Simulation summary

Si2N2O (Cmc21), P on Si's site next to P on Si's site, charge 0, C1 symmetry / HSE06 at r²SCAN's lattice / smallest bond length r(P–N) at the defect centre 1.532 Å